Computed values

AlBPN in I212121 was studied in PET-OMat-S (machine-learned potential), where its formation energy referenced to the P-4m2 phases of AlBN₂ and AlBP₂ equals 193.5 meV atom⁻¹.